Relaxed structures from a DFT study of interstitial Zn at the As core of the Frank partial of vacancy type in GaAs (F-43m)

They can include metastable forms and reference structures, such as a clean host or a free molecule. Learned potentials proposed many of the starting structures, and made any amorphous part.

The defect in the dipole's cell (As308Ga308Zn, charge -2), relaxed in r2SCAN:
617
Lattice="21.3215 -21.2769 -1.8854 20.0624 21.2769 1.9412 0 0 16.0337" pbc="T T T"
As 23.972 -11.878 0.048
Ga 26.292 -11.044 0.024
As 26.294 -8.584 0.03
Ga 28.54 -7.616 0.005
As 33.069 -7.458 0.029
Ga 7.867 -6.634 0.033
Ga 35.271 -6.264 0.048
As 28.514 -5.206 0.021
Ga 24.01 -4.543 0.043
As 7.91 -4.173 0.015
Ga 30.557 -3.88 0.033
Ga 10.284 -3.654 0.03
As 35.277 -3.736 0.047
Ga 3.359 -2.957 0.014
As 24.107 -2.109 0.046
Ga 29.543 -1.698 0.033
Ga 26.367 -1.222 0.024
As 3.482 -0.473 0.015
As 37.702 -0.355 0.049
As 19.106 -18.344 0.089
Ga 21.498 -17.584 0.09
As 21.586 -15.119 0.07
Ga 23.947 -14.345 0.056
Ga 16.947 -14.097 0.078
As 17.003 -11.633 0.074
Ga 19.348 -10.946 0.067
Ga 12.434 -10.395 0.074
As 19.381 -8.497 0.069
As 12.45 -7.948 0.083
Ga 21.702 -7.753 0.055
Ga 14.814 -7.377 0.06
As 21.711 -5.308 0.058
As 14.843 -4.948 0.055
Ga 17.186 -4.325 0.068
Ga 37.635 -2.852 0.053
As 17.247 -1.907 0.076
As 10.368 -1.195 0.099
Ga 19.558 -1.174 0.061
Ga 12.752 -0.596 0.135
Ga 14.989 2.13 0.213
As 12.646 1.76 0.853
Ga 9.475 7.559 1.78
As 7.357 6.182 1.93
As 14.093 7.654 1.917
As 9.534 10.022 1.872
As 16.307 11.025 1.946
Ga 11.684 11.327 1.907
Ga 27.465 -14.295 2.032
As 27.475 -11.789 2.037
Ga 29.689 -10.628 2.012
As 29.762 -8.162 2.029
Ga 25.154 -7.768 2.038
As 8.968 -7.567 2.047
Ga 31.892 -6.788 2.037
As 25.155 -5.316 2.042
Ga 27.413 -4.387 2.026
As 31.888 -4.276 2.038
As 4.491 -3.839 2.026
Ga 6.877 -3.164 2.009
Ga 34.052 -2.936 2.044
As 27.734 -1.955 2.029
As 7.044 -0.634 1.985
As 34.06 -0.306 2.038
Ga 4.733 0.316 2.02
Ga 38.954 0.452 2.048
Ga 31.873 0.997 2.028
As 22.992 1.18 2.044
Ga 25.298 1.956 2.031
As 4.957 2.817 2.003
As 32.156 3.479 2.019
Ga 7.377 3.601 2
Ga 34.541 4.034 2.024
As 25.304 4.363 2.02
As 18.545 4.527 2.038
Ga 27.647 4.933 2.017
Ga 20.829 5.306 2.023
As 34.653 6.519 2.017
As 27.727 7.365 2.002
As 20.849 7.745 1.989
Ga 30.105 7.874 2.004
Ga 23.161 8.484 1.993
Ga 16.337 8.582 1.958
As 30.127 10.328 1.994
As 23.188 10.926 1.978
Ga 25.528 11.61 1.984
Ga 18.612 11.866 1.96
As 25.562 14.053 1.973
As 18.636 14.322 1.951
Ga 20.978 15.106 1.959
As 21.044 17.564 1.95
As 22.68 -18.41 2.102
Ga 17.938 -17.49 2.092
As 25.121 -15.152 2.067
As 18.064 -15.011 2.08
Ga 20.427 -14.279 2.076
As 20.483 -11.815 2.068
As 13.546 -11.325 2.077
Ga 22.819 -11.047 2.055
Ga 15.898 -10.705 2.077
As 22.845 -8.588 2.054
As 15.92 -8.256 2.08
Ga 18.267 -7.615 2.072
Ga 11.335 -7.007 2.085
As 18.29 -5.179 2.078
As 11.351 -4.56 2.09
Ga 20.603 -4.45 2.063
Ga 13.743 -4.116 2.073
As 20.678 -2.013 2.068
As 13.792 -1.719 2.084
Ga 22.986 -1.248 2.05
Ga 16.141 -1.085 2.098
As 16.275 1.314 2.095
Ga 18.532 2.096 2.064
Ga 14 5.257 2.115
Zn 10.302 -1.155 2.42
As 11.576 4.737 2.516
As 12.764 1.502 3.37
As 10.852 6.875 3.657
Ga 12.896 8.273 3.9
As 12.891 10.709 3.919
Ga 15.129 11.77 3.948
As 15.147 14.249 3.94
As 17.502 17.599 3.944
As 19.971 20.877 3.944
Ga 26.278 -11.041 4.042
As 26.285 -8.58 4.045
Ga 28.516 -7.583 4.026
As 33.074 -7.471 4.039
Ga 7.864 -6.632 4.048
As 28.501 -5.184 4.037
Ga 24.014 -4.546 4.048
As 7.899 -4.165 4.036
Ga 30.556 -3.877 4.041
As 35.277 -3.737 4.046
Ga 3.355 -2.96 4.029
Ga 29.543 -1.696 4.011
Ga 26.37 -1.227 4.041
As 3.484 -0.476 4.024
As 37.702 -0.354 4.047
Ga 1.155 0.392 4.006
As 30.534 0.502 4.036
Ga 35.356 0.515 4.032
As 26.401 1.153 4.044
Ga 15.052 2.114 4.028
As 8.554 2.613 4.023
As 35.616 3.046 4.03
Ga 3.757 3.644 3.998
As 28.738 4.122 4.041
As 21.919 4.454 4.034
Ga 31.125 4.487 4.035
Ga 24.223 5.196 4.04
Ga 17.435 5.346 4.04
As 31.213 6.944 4.015
Ga 33.576 7.493 4.022
As 24.274 7.625 3.998
As 17.441 7.781 3.982
Ga 26.613 8.282 3.985
Ga 19.736 8.587 3.994
As 26.643 10.712 3.983
As 19.749 11.035 3.972
Ga 29.017 11.258 3.996
Ga 22.075 11.799 3.979
As 22.117 14.254 3.968
Ga 24.473 14.968 3.979
Ga 17.466 15.13 3.952
Ga 19.875 18.4 3.952
As 19.103 -18.344 4.1
Ga 21.495 -17.585 4.105
As 21.582 -15.12 4.084
Ga 23.941 -14.344 4.073
Ga 16.946 -14.103 4.081
As 23.963 -11.877 4.062
As 17.003 -11.639 4.075
Ga 19.349 -10.949 4.072
Ga 12.441 -10.382 4.078
As 19.383 -8.499 4.071
As 12.452 -7.934 4.087
Ga 21.705 -7.755 4.059
Ga 14.814 -7.357 4.096
Ga 35.273 -6.266 4.054
As 21.714 -5.31 4.061
As 14.834 -4.922 4.115
Ga 17.183 -4.321 4.09
Ga 37.635 -2.851 4.058
As 24.109 -2.111 4.05
As 17.245 -1.902 4.111
Ga 19.556 -1.167 4.076
Ga 12.716 -0.792 4.11
Ga 8.2 0.113 4.073
As 19.57 1.265 4.095
Ga 21.864 2.019 4.05
As 15.176 4.508 4.079
Ga 10.271 -3.647 4.159
Ga 11.037 3.085 4.236
As 10.334 -1.221 4.762
Ga 28.615 1.832 4.798
Ga 9.564 7.318 5.787
As 9.6 9.873 5.83
As 7.353 6.141 5.894
As 13.998 7.527 5.934
Ga 11.684 11.305 5.922
Ga 27.501 -14.316 6.042
As 27.49 -11.806 6.032
Ga 29.718 -10.672 5.955
As 29.775 -8.191 6.002
Ga 31.891 -6.786 6.036
Ga 27.41 -4.378 6.045
As 31.89 -4.271 6.044
As 4.483 -3.841 6.037
As 27.748 -1.949 6.044
As 34.124 -0.336 6.046
Ga 4.719 0.313 6.041
Ga 31.934 0.876 6.036
Ga 25.226 1.916 6.039
As 4.965 2.808 5.998
As 32.153 3.416 6.028
Ga 7.395 3.584 6.022
Ga 34.527 4.024 6.032
As 25.346 4.345 6.026
Ga 27.674 5.068 6.023
Ga 20.809 5.292 6.039
As 34.651 6.51 6.024
As 27.713 7.464 6.01
As 20.86 7.735 5.995
Ga 30.109 7.893 6.013
Ga 16.25 8.517 5.976
Ga 23.17 8.485 6
As 30.136 10.343 6.005
As 23.19 10.925 5.986
As 16.283 10.981 5.958
Ga 25.535 11.591 5.994
Ga 18.591 11.845 5.971
As 25.564 14.041 5.987
As 18.626 14.307 5.96
Ga 20.97 15.098 5.97
As 21.039 17.559 5.959
As 22.69 -18.409 6.109
Ga 17.934 -17.488 6.101
As 25.14 -15.153 6.069
As 18.06 -15.008 6.09
Ga 20.422 -14.276 6.086
As 20.478 -11.812 6.078
As 13.544 -11.324 6.082
Ga 22.814 -11.043 6.067
Ga 15.902 -10.724 6.081
As 22.841 -8.584 6.065
As 15.93 -8.283 6.082
Ga 25.15 -7.762 6.051
As 8.977 -7.56 6.058
Ga 18.271 -7.626 6.078
Ga 11.353 -7.018 6.104
As 25.153 -5.31 6.054
As 18.297 -5.194 6.082
As 11.37 -4.581 6.14
Ga 20.607 -4.461 6.068
Ga 13.716 -3.981 6.115
Ga 6.866 -3.167 6.051
Ga 34.069 -2.951 6.052
As 20.68 -2.027 6.072
Ga 22.984 -1.259 6.056
Ga 16.127 -1.037 6.116
As 7 -0.649 6.075
Ga 38.944 0.452 6.055
As 22.951 1.169 6.051
As 16.056 1.371 6.138
Ga 18.386 2.103 6.08
As 18.512 4.533 6.065
Ga 13.902 5.076 6.067
As 13.756 -1.536 6.189
As 12.114 3.44 6.365
Ga 28.615 1.834 7.271
As 10.712 6.842 7.839
Ga 12.825 8.191 7.931
As 12.874 10.657 7.931
As 15.139 14.241 7.948
Ga 26.291 -11.043 8.042
As 26.293 -8.583 8.048
Ga 28.54 -7.616 8.022
As 33.069 -7.459 8.046
As 28.514 -5.206 8.037
As 7.924 -4.167 8.041
Ga 30.557 -3.881 8.049
Ga 3.351 -2.956 8.041
Ga 29.545 -1.698 8.046
Ga 26.368 -1.223 8.04
As 3.471 -0.471 8.041
Ga 8.438 0.115 8.015
Ga 1.149 0.393 8.016
As 30.533 0.502 8.035
As 26.403 1.157 8.033
As 8.601 2.799 8.041
As 35.615 3.046 8.038
Ga 3.778 3.643 8.004
As 28.737 4.127 8.01
As 21.927 4.452 8.037
Ga 31.125 4.486 8.016
Ga 24.228 5.196 8.013
As 31.213 6.942 8.016
Ga 33.575 7.494 8.024
As 24.273 7.626 8.01
As 17.454 7.788 7.977
Ga 26.613 8.283 8.031
Ga 19.745 8.59 7.988
As 26.644 10.714 8.011
As 19.752 11.037 7.977
Ga 29.018 11.265 8.008
Ga 15.107 11.753 7.953
Ga 22.077 11.8 7.987
As 22.116 14.253 7.977
Ga 24.469 14.969 7.987
Ga 17.459 15.125 7.96
As 17.496 17.597 7.952
Ga 19.87 18.4 7.96
As 19.966 20.878 7.951
As 19.104 -18.344 8.105
Ga 21.495 -17.584 8.107
As 21.586 -15.119 8.087
Ga 23.947 -14.344 8.073
Ga 16.947 -14.097 8.094
As 23.972 -11.878 8.065
As 17.002 -11.633 8.091
Ga 19.348 -10.946 8.084
Ga 12.435 -10.396 8.089
As 19.381 -8.497 8.084
As 12.451 -7.952 8.104
Ga 21.702 -7.753 8.071
Ga 14.814 -7.376 8.077
Ga 7.872 -6.62 8.057
Ga 35.271 -6.265 8.065
As 21.711 -5.308 8.074
As 14.845 -4.95 8.078
Ga 24.01 -4.544 8.059
Ga 17.187 -4.325 8.084
As 35.277 -3.737 8.064
Ga 10.278 -3.518 8.116
Ga 37.635 -2.852 8.07
As 24.108 -2.109 8.06
As 17.254 -1.907 8.1
Ga 19.561 -1.174 8.077
As 37.702 -0.355 8.065
Ga 35.356 0.514 8.061
As 19.572 1.259 8.054
Ga 21.865 2.017 8.054
As 15.128 4.53 8.108
Ga 17.394 5.358 8.073
Ga 12.592 -0.619 8.232
Ga 14.971 2.126 8.241
Ga 10.72 4.312 8.156
As 10.334 -1.207 8.797
As 12.637 1.77 8.886
Ga 9.475 7.557 9.794
As 7.361 6.181 9.948
As 14.094 7.652 9.935
As 9.535 10.021 9.889
Ga 11.684 11.327 9.925
Ga 27.466 -14.294 10.045
Ga 29.689 -10.627 10.027
As 29.762 -8.162 10.045
Ga 27.413 -4.386 10.043
As 4.491 -3.838 10.042
Ga 6.876 -3.138 10.023
As 27.734 -1.954 10.046
As 7.024 -0.631 9.982
Ga 4.746 0.309 10.041
Ga 31.872 0.996 10.045
Ga 25.298 1.956 10.047
As 4.966 2.814 10.021
As 32.156 3.478 10.036
Ga 7.398 3.592 10.025
Ga 34.541 4.034 10.04
As 25.304 4.363 10.037
Ga 27.647 4.933 10.034
Ga 20.828 5.306 10.04
As 34.653 6.519 10.032
As 27.727 7.365 10.019
As 20.848 7.745 10.006
Ga 30.105 7.874 10.021
Ga 23.161 8.485 10.01
Ga 16.335 8.582 9.975
As 30.127 10.327 10.014
As 23.189 10.927 9.995
As 16.306 11.025 9.963
Ga 25.529 11.614 10.003
Ga 18.611 11.866 9.977
As 25.567 14.056 9.995
As 18.635 14.322 9.968
Ga 20.976 15.105 9.978
As 21.039 17.564 9.968
As 22.679 -18.409 10.117
Ga 17.937 -17.49 10.108
As 25.121 -15.151 10.082
As 18.064 -15.011 10.097
Ga 20.427 -14.278 10.092
As 20.482 -11.814 10.085
As 27.475 -11.788 10.054
As 13.547 -11.328 10.092
Ga 22.818 -11.046 10.071
Ga 15.898 -10.705 10.093
As 22.844 -8.587 10.071
As 15.92 -8.256 10.097
Ga 25.153 -7.767 10.056
As 8.973 -7.564 10.066
Ga 18.266 -7.615 10.088
Ga 11.341 -6.998 10.105
Ga 31.892 -6.788 10.054
As 25.155 -5.315 10.059
As 18.291 -5.18 10.094
As 11.353 -4.57 10.101
Ga 20.603 -4.451 10.08
As 31.888 -4.276 10.055
Ga 13.73 -4.102 10.091
Ga 34.052 -2.936 10.061
As 20.684 -2.014 10.082
As 13.804 -1.713 10.092
Ga 22.99 -1.248 10.066
Ga 16.137 -1.089 10.119
As 34.06 -0.306 10.055
Ga 38.953 0.452 10.065
As 22.993 1.18 10.06
As 16.273 1.311 10.113
Ga 18.526 2.096 10.082
As 18.544 4.527 10.055
Ga 13.996 5.254 10.132
As 11.578 4.734 10.538
As 12.749 1.484 11.383
As 10.853 6.874 11.672
Ga 12.895 8.272 11.916
As 12.891 10.708 11.936
Ga 28.516 -7.584 12.043
As 7.915 -4.148 12.035
Ga 3.354 -2.959 12.042
Ga 29.543 -1.696 12.039
Ga 12.566 -0.836 12.032
As 3.473 -0.476 12.036
Ga 8.363 0.012 11.975
Ga 1.151 0.392 12.024
Ga 35.356 0.515 12.05
Ga 15.03 2.097 12.04
As 8.56 2.572 12.025
As 35.616 3.047 12.047
Ga 3.758 3.644 12.005
As 31.213 6.943 12.032
Ga 33.577 7.491 12.037
As 24.274 7.625 12.015
As 17.439 7.778 11.999
Ga 26.612 8.283 12.002
Ga 19.733 8.586 12.011
As 26.643 10.713 12.001
As 19.747 11.034 11.988
Ga 29.016 11.264 12.014
Ga 15.128 11.769 11.965
Ga 22.074 11.799 11.996
As 15.146 14.248 11.957
As 22.116 14.252 11.985
Ga 24.471 14.973 11.997
Ga 17.465 15.129 11.97
As 17.5 17.599 11.962
Ga 19.872 18.4 11.97
As 19.968 20.878 11.961
As 19.103 -18.343 12.117
Ga 21.495 -17.585 12.119
As 21.582 -15.12 12.1
Ga 23.941 -14.343 12.087
Ga 16.946 -14.103 12.099
As 23.963 -11.877 12.079
As 17.003 -11.638 12.093
Ga 26.278 -11.041 12.059
Ga 19.349 -10.948 12.089
Ga 12.443 -10.389 12.094
As 26.284 -8.58 12.063
As 19.382 -8.498 12.088
As 12.457 -7.947 12.098
Ga 21.704 -7.755 12.077
As 33.074 -7.471 12.056
Ga 14.813 -7.352 12.112
Ga 7.868 -6.608 12.059
Ga 35.273 -6.266 12.071
As 21.714 -5.31 12.078
As 28.501 -5.184 12.055
As 14.834 -4.92 12.128
Ga 24.013 -4.546 12.066
Ga 17.181 -4.322 12.105
Ga 30.555 -3.878 12.058
As 35.277 -3.737 12.063
Ga 10.28 -3.532 12.099
Ga 37.635 -2.851 12.076
As 24.109 -2.111 12.069
As 17.263 -1.905 12.12
Ga 19.567 -1.168 12.091
Ga 26.37 -1.228 12.059
As 37.702 -0.354 12.065
As 30.533 0.501 12.054
As 26.402 1.153 12.06
As 19.572 1.265 12.11
Ga 21.865 2.02 12.067
As 28.738 4.122 12.058
As 15.173 4.496 12.093
As 21.92 4.454 12.051
Ga 31.125 4.487 12.052
Ga 24.223 5.196 12.057
Ga 17.429 5.342 12.057
Ga 11.027 3.066 12.24
As 10.32 -1.226 12.808
Ga 28.614 1.832 12.815
Ga 9.561 7.317 13.792
As 9.599 9.873 13.846
As 7.354 6.133 13.905
As 13.996 7.521 13.949
Ga 11.683 11.305 13.937
As 27.491 -11.809 14.048
Ga 29.718 -10.672 13.97
As 29.775 -8.191 14.019
As 4.494 -3.838 14.048
Ga 6.88 -3.143 14.043
As 7.006 -0.628 14.006
Ga 4.726 0.309 14.037
As 4.96 2.807 14.006
As 32.153 3.416 14.045
Ga 7.393 3.568 13.996
Ga 34.527 4.024 14.049
As 25.346 4.345 14.043
Ga 27.674 5.068 14.04
As 34.651 6.511 14.042
As 27.713 7.463 14.026
As 20.86 7.736 14.011
Ga 30.108 7.894 14.03
Ga 16.249 8.514 13.992
Ga 23.17 8.486 14.017
As 30.136 10.343 14.021
As 23.191 10.926 14.003
As 16.282 10.979 13.975
Ga 25.535 11.597 14.01
Ga 18.59 11.844 13.988
As 25.569 14.045 14.001
As 18.625 14.306 13.977
Ga 20.968 15.097 13.985
As 21.039 17.558 13.977
As 22.691 -18.409 14.124
Ga 17.935 -17.488 14.118
As 25.139 -15.153 14.085
As 18.06 -15.008 14.107
Ga 20.422 -14.276 14.102
Ga 27.501 -14.32 14.05
As 20.478 -11.812 14.095
As 13.545 -11.325 14.101
Ga 22.814 -11.043 14.084
Ga 15.901 -10.723 14.099
As 22.841 -8.584 14.083
As 15.929 -8.282 14.098
Ga 25.149 -7.762 14.068
As 8.979 -7.558 14.067
Ga 18.271 -7.626 14.097
Ga 11.359 -7.024 14.105
Ga 31.891 -6.786 14.052
As 25.152 -5.31 14.071
As 18.296 -5.193 14.1
As 11.372 -4.596 14.074
Ga 20.606 -4.461 14.086
Ga 27.409 -4.378 14.063
As 31.89 -4.271 14.061
Ga 13.711 -3.974 14.127
Ga 34.069 -2.951 14.069
As 20.682 -2.027 14.091
As 27.747 -1.949 14.062
As 13.769 -1.53 14.107
Ga 22.985 -1.259 14.076
Ga 16.133 -1.044 14.111
As 34.124 -0.335 14.064
Ga 38.945 0.452 14.075
Ga 31.934 0.876 14.054
As 22.951 1.169 14.068
As 16.061 1.366 14.146
Ga 25.226 1.916 14.056
Ga 18.388 2.103 14.094
As 18.512 4.533 14.081
Ga 13.9 5.069 14.079
Ga 20.809 5.293 14.055
As 12.11 3.432 14.378
Ga 28.615 1.833 15.288
As 10.706 6.855 15.851
Ga 12.828 8.193 15.945
As 12.873 10.658 15.947
Ga 8.287 0.194 15.977
Ga 1.155 0.393 16.034
As 8.583 2.814 16.046
Ga 3.776 3.644 16.008
As 28.737 4.127 16.027
Ga 31.125 4.486 16.033
Ga 24.228 5.196 16.029
As 31.213 6.943 16.032
Ga 33.576 7.493 16.043
As 24.273 7.626 16.027
As 17.454 7.787 15.993
Ga 26.613 8.283 16.047
Ga 19.745 8.59 16.005
As 26.644 10.714 16.025
As 19.752 11.037 15.993
Ga 29.017 11.268 16.022
Ga 15.107 11.753 15.97
Ga 22.077 11.801 16.002
As 15.139 14.241 15.965
As 22.118 14.254 15.992
Ga 24.471 14.973 15.996
Ga 17.459 15.125 15.977
As 17.497 17.597 15.969
Ga 19.872 18.399 15.977
As 19.967 20.878 15.971
As 30.533 0.501 16.053
Ga 35.356 0.515 16.078
As 26.403 1.157 16.05
As 19.573 1.259 16.069
Ga 21.866 2.017 16.071
As 35.615 3.046 16.055
As 15.128 4.533 16.123
As 21.927 4.452 16.053
Ga 17.398 5.357 16.089
Ga 10.733 4.336 16.16
